## ZrSiC2 [Cm], -3% uniaxial strain along [001], other dimensions held
PBE results
E_strained − E_unstrained: 12.77 meV atom⁻¹
σ (uniaxial, tension positive): -11.15 GPa

## La4Mn3FeSi4 [Pmm2, no. 25], -3% biaxial strain in the (001) plane
PET-OMat-S (machine-learned potential) results
E_strained − E_unstrained: 10.86 meV atom⁻¹
mean in-plane stress σ_∥ (positive = tensile): -3.095 GPa